First-principles data

low-density amorphous InGaZnO4 (5.24 g/cm³), Zn atom (bonded to 5 O; to 4 O without the defect; 2.76 Å from the defect) at interstitial H (charge +1; as a hydroxyl; nearest metals Ga at 2.3 Å, Zn at 2.6 Å, Zn at 2.8 Å, Ga at 3.3 Å and In at 3.5 Å) | r2SCAN (remark: not checked against measurements; a learned potential made the glass; without the cell's charged background, about 0.2 eV higher per unit of positive charge; with the core hole its sign may differ) | initial-state contribution to the Zn 1s binding energy shift from the average over Zn atoms in the defect-free film 0.01 eV | initial-state Zn 1s core-level binding energy shift relative to the same atom in the defect-free structure 0.10 eV